DFT results

Within optB88-vdW//rev-vdW-DF2, the reaction C2* → 2 C* on Ni-terminated δ-Ni2Si(100) (axes b < a < c) (remark: not checked against measurements) is found to have an energy change of the surface reaction, each species adsorbed on its own of 1.23 eV.